Task: estimate the rev-vdW-DF2 result for Mo₂Se₇TeW₂ (Pm, #6).
Answer: unit-cell parameter a 6.890 angstrom, b-axis length 3.334 angstrom, lattice parameter c 11.54 angstrom, calculated density 8.077 g/cm^3, ⟨dNN⟩ 2.556 angstrom and β (conventional cell) 106.0 °